DFT results

## AuLu23Ba12O48 in P1
HSE06 results
calculated bandgap energy: 2.88 eV

## Ta2O5 in P2/m
HSE06 results
calculated bandgap energy: 3.78 eV
observed: Ta2O5 (phase not stated): band gap = 4.0 eV (n-type)

## RePt in Pmma
r²SCAN results
calculated bandgap energy: 0.00 eV

## AlSrNaH2F4 in P3
HSE06 results
calculated bandgap energy: 5.13 eV

## GaZn6RhSb8 in P1
HSE06 results
calculated bandgap energy: 0.00 eV

## AlMg2Cs2SbTe3 in Cm
HSE06+D3 results
calculated bandgap energy: 2.32 eV

## Ag24BiO32P7 in I23
HSEsol results
calculated bandgap energy: 1.03 eV

## TlGe23Si11O72As in P1
HSE06 results
calculated bandgap energy: 4.77 eV

## Cd27Be6Ga2S35 in P1
r²SCANh results
calculated bandgap energy: 0.95 eV

## FeBaKS4 in Pnma
HSE06 results
calculated bandgap energy: 0.00 eV

## lanthanum sulfide chloride (LaSCl) in F-43m
r²SCAN+rVV10 results
calculated bandgap energy: 3.76 eV

## Ba3C11O2 in C2/m
r²SCAN results
calculated bandgap energy: 0.00 eV